Formula; Space group; experimental value; Functional; Result
PaSc3Os4; Im-3m, no. 229; -; r2SCAN; "ρ_calc 13.41 g/cm³; formation energy ΔE_cp relative to the most competing phases -15 meV per atom; atomization energy per atom 6.88 eV atom⁻¹; electronic density of states at the Fermi level N(E_F) 0.42 per eV per atom"
alpha-Zn3V2O8; -; density = 5000 kg/m³, or 5 g/cm³; r2SCAN+rVV10; "ρ_calc 4.96 g/cm³; formation energy ΔE_cp relative to the most competing phases -19 meV per atom; atomization energy per atom 5.07 eV atom⁻¹"